gaseous AlH, name: aluminium monohydride; ωB97M-V//ωB97X-D3(BJ) (remark: more diffuse functions might bind the anion more); energy of the relaxed anion relative to the anion at the neutral geometry: -0.01 eV
tetragonal TiPbO₃ [#99], substitutional Mg on the Pb site, each chemical potential set to the energy per atom of the pure element; rev-vdW-DF2 with HSE06 band edges (remark: not checked against measurements); midgap formation energy: -2.15 eV; energetically most favorable charge state, Fermi level halfway between VBM and CBM: 0.00 e
D019 CdMg₃, relaxed using the r2SCAN functional; PBEsol + Boltzmann transport with a constant mean free path (remark: the same calculation in r2SCAN missed its lab check); apparent carrier concentration from the magnitude of the mean Hall coefficient at 295 K: 3.53 ×10²² cm⁻³; carrier Hall mobility normalised to a mean free path of 1 nm at 295 K: 1.35 cm²/(V s)
the reaction CH3N(CH2)CH3* → CH3N(CH2)CH2* + H* on Mo(110); harmonic transition-state theory on r2SCAN+rVV10//rev-vdW-DF2 (remark: the same calculation in rev-vdW-DF2 missed its lab check on barriers); base-10 logarithm of the forward reaction rate constant in s⁻¹ at 200 °C: 7.3; base-10 logarithm of the forward reaction rate constant in s⁻¹ at 300 °C: 8.2; base-10 logarithm of the forward reaction rate constant in s⁻¹ at 400 °C: 8.9; log10 of the reverse rate coefficient in s⁻¹ per surface site at 300 °C, for unit coverages of the reacting species: 1.9
gas-phase reaction AsMe2F → AsMe2 + F; r2SCAN-D4//PBE0-D3(BJ); bond dissociation energy at 298 K (as an enthalpy): 449.3 kJ mol⁻¹
amorphous GaZnO_x (Ga/Zn = 1/2), Zn atom (bonded to 5 O at 1.95 to 2.38 Å), pristine, quenched model 2; HSE06 on r2SCAN geometries (remark: such values missed their lab check; a learned potential made the glass); electric quadrupole interaction constant C_Q(⁶⁷Zn): 23.2 MHz
thermal ALD of Rh on Rh(111) from RhH(CO)4, then HCOOH, doses: 10 Pa for 2 s then 100 Pa for 10 s, with 5 s purges; a mean-field microkinetic model on r2SCAN+rVV10//rev-vdW-DF2 (worse than guessing on published processes) (remark: this model missed its lab check; the model has no sink for the precursor's carbon, so any that stays limits growth; the slab's lower magnetic state isn't used; unlimited, CVD-like growth from an endless supply of gas, with solid C favoured); net Rh deposition per ALD cycle at 100 °C: 1.4 atoms/nm²; net Rh deposition per ALD cycle at 200 °C: 640 atoms/nm²; net Rh deposition per ALD cycle at 400 °C: 140000 atoms/nm²
intermediate of the gas-phase insertion Ti(N(CH3)2)2Cl2 + SiH2 → Ti(N(CH3)2)2(SiH2Cl)Cl, singlet spin state, has both the bonds the reaction breaks and those it forms, lies off the path; ωB97X-D3(BJ); relative entropy at 298 K and 1 bar (vs. separated reactants): -168.6 J/(mol K); length of the extra titanium-hydrogen bond connecting the two reaction partners: 2.16 Å; Hirshfeld charge of the first reactant fragment: 0.07 e
aqueous-phase [As(C₃H₃O₄)(OH)₂], trigonal pyramidal, singlet, ligand bound by 1 carboxyl O, protonated at carboxyl O; ligand, in any protonation state: malonate; ωB97M-V/SMD//B3LYP-D4 with no outer waters; intrinsic atomic orbital (IAO) charge of the As atom: 1.42 e; intrinsic atomic orbital charge on the malonate ligand: -0.58 e; average intrinsic atomic orbital (IAO) charge per OH ligand: -0.42 e; intrinsic atomic orbital (IAO) charge of the most positive hydrogen: 0.418 e
bare Ru(0001) surface, ordered monolayer of the sulfonic acid C8H18O3S (R-SO3H → RSO3* + ½ H2, R = octyl), 3.97 molecules per square nanometre, with 1 in the computational cell; r2SCAN+rVV10 on rev-vdW-DF2 geometries (remark: not checked against measurements); energy change per molecule on reaction of the gas with the uncoated surface (negative if energy is released): -2.68 eV; bare-substrate work function: 5.17 eV
(101̄0) surface of β-Si₃N₄ covered with NH₂ (4.5 nm⁻²) and NH (4.5 nm⁻²), reaction NH2* + aniline → NHPh* + NH3 (surface group's replacement), calculated in a cell of 1.32 square nanometers; transition-state theory on HSE06-D3(BJ)//r2SCAN+rVV10 with a ωB97M-V cluster correction (remark: not checked against measurements); log10(kf/s⁻¹) at 100 °C starting from the adsorbed pre-reaction complex: -11.1; log10(kf/s⁻¹) at 200 °C starting from the adsorbed pre-reaction complex: -6.0; log10(kf/s⁻¹) at 300 °C starting from the adsorbed pre-reaction complex: -2.7; log10(kf/s⁻¹) at 400 °C starting from the adsorbed pre-reaction complex: -0.3
LuSi [#63], off-stoichiometric, +0.2 at.% Lu; PBEsol + transition-state theory with r2SCAN vibrations (remark: the same calculation in r2SCAN missed its lab check on diffusion in compounds; a lower path may exist); Arrhenius activation energy of the b-axis mass-transport diffusion coefficient of complete formula units (not a tracer coefficient) at 300 °C: 4.84 eV; lg(D∥b/(cm²/s)) for net, non-tracer transport of complete formula units, T = 100 °C: -65.9; lg(D∥b/(cm²/s)) for net, non-tracer transport of complete formula units, T = 300 °C: -43.1; lg(D∥b/(cm²/s)) for net, non-tracer transport of complete formula units, T = 400 °C: -36.8
GaN [#186], ordered substitutional alloy with Fe occupying 1/8 of the Ga sites, wurtzite, charge-neutral Ga₇FeN₈ supercell, space group P3m1, uniaxial tension along [0001], other stress components relaxed; RPBE; true stress at 13.1% elongation: 26.0 GPa; true stress at 13.8% elongation: 25.9 GPa; true stress at 14.4% elongation: 25.4 GPa; true stress at 15% elongation: 24.4 GPa
Mo adatom on Al(111); transition-state theory on r2SCAN+rVV10 (remark: this method missed its lab check on barriers; functionals disagree on its spin); single-path hopping rate in the most favourable direction at 25 °C: 5.4e+10 s⁻¹; single-path hopping rate in the most favourable direction at 100 °C: 1.2e+11 s⁻¹
Hf₀.₅Zr₀.₅O₂ with the monoclinic P21/c structure, Y acceptors on 6.25% of the cation sublattice, O-site vacancies (1.56%) providing charge compensation, epitaxially strained to the (001) plane of the polar phase at +1% biaxial strain, in its own lowest-energy orientation, single Hf₁₅Zr₁₅Y₂O₆₃ SQS; LDA (remark: not checked against measurements); direction-averaged clamped-strain static permittivity: 18.5; zero-frequency out-of-plane permittivity, strain-clamped, with the long axis along the film normal and an in-plane twofold axis: 15.6; direction-averaged optical permittivity: 5.06; smallest principal static relative permittivity, strain-clamped: 15.4; ε2^S (static, ε1^S ≤ ε2^S ≤ ε3^S, principal values): 19.7; largest principal static εr at constant strain: 20.5
the gas-phase dissociative ionization e⁻ + AcOnBu → nBu⁺ (rearranged) + OAc + 2 e⁻, parent molecule: butyl acetate; B2GP-PLYP-D3(BJ)//ωB97X-D3(BJ) (remark: this method's mean absolute error is over its lab check's limit); thermochemical threshold at 0 K: 10.75 eV
Pb substitutional at the Sn site of freestanding single-layer 1T-SnS₂; dielectric-dependent range-separated hybrid r2SCAN; ground-state charge for electron chemical potential at midgap: 0.00 e; highest stable charge state: 0.00 e; stable charge state, min.: -2 e
N_O defect in a-In-Ga-Zn-O with a cation ratio of In:Ga:Zn = 3:1:1, oxygen site, original nearest neighbors: Zn 1.91 Å, In 2.02 Å, In 2.03 Å; DD-PBE0 (remark: a learned potential made the glass; not checked against measurements, and a related check on crystals missed; a single hole may be bound too weakly; one site in one model); effective correlation energy U: -0.15 eV
H-terminated Si(110), reaction PH3(g) + H* → PH2* + H2(g) (exchange with a surface group; the two bonds swap partners) at a surface Si atom, cell cross-section 1.25 nm² parallel to the surface; r2SCAN+rVV10; zero-point energy correction to the activation energy from the adsorbed state: -0.08 eV; zero-point vibrational energy (ZPVE) correction to the TS energy, relative to the separated reactants: -0.05 eV; zero-point vibrational energy (ZPVE) correction to the adsorption energy of the reactant before it reacts: 0.03 eV; zero-point vibrational energy (ZPVE) correction to the reaction energy between separated reactants and separated products: -0.10 eV
F⁻-induced Ge-Si bond rupture with NH₄⁺ present in the Ge(SiH₃)(OH)₂-SiH₃ cluster model of SiGe in aqueous media, associative mechanism, 3 additional explicit waters, preformed etchant complex at 1 mol/L; ωB97M-V/SMD//B3LYP-D4 (remark: this method missed its lab check); Gibbs free energy of the product complex relative to the separated reactants at 25 °C: -3.4 kJ mol⁻¹
conversion of HF and Si(OH)₃(SiH₃) to SiF(OH)₃ and SiH₄ in an aqueous medium, non-ionized species at 1 mol·L⁻¹ in pure water, solvent not modeled explicitly; LC-ωPBE-D3(BJ)/SMD//B3LYP-D4 (remark: checked against only a few measurements; the continuum hydrates HF too weakly); Gibbs free energy of reaction at 25 °C: -148.9 kJ mol⁻¹
In-Ga-Zn oxide (amorphous, 2:1:2 metal atomic ratio), Ga atom (neighbours O at 1.88, 1.91 and 1.94 Å; nearest metal In at 2.99 Å; 1.81 Å from the defect) with the most spin in its sphere at an O vacancy holding one H (charge 0; as H on metal; the missing O was bonded to 3 In and 1 Ga; nearest metals Ga at 1.8 Å, In at 2.4 Å, In at 2.5 Å, In at 2.6 Å and Ga at 3.4 Å); LAK on r2SCAN geometries (remark: a learned potential made the glass; it may ionize in a larger cell; this form is never the stable one in HSE06); s-like net spin within the atom's PAW radius: 0.193 electrons; p-orbital spin population in the atom's PAW sphere: 0.133 electrons; local d spin magnetization in the PAW sphere: -0.005 electrons
vapor-phase abstraction reaction of TiBr₄ with hydrogen atoms producing TiBr₃ and HBr; r2SCAN-D4//ωB97X-D3(BJ) (remark: the same calculation in ωB97M-V missed its lab check on transition metals' reaction enthalpies); 298 K reaction enthalpy: -27.7 kJ mol⁻¹
Si₃₆N₂₂C₂₈H₅₄ model of a-SiCN:H at 39 at% H, reaction Si-N + HF → Si-F + H-N of one molecule with one Si-N bond, single typical site: bond length 1.72 Å, Si under attack with 3 N and 1 C neighbors, departing N with 1 H and 2 Si neighbors at 118° and 128° to the bond; r2SCAN+rVV10 (remark: not checked against measurements; the glass is a bond-switching model); ΔE(free molecule + empty glass → pre-reaction complex): -0.40 eV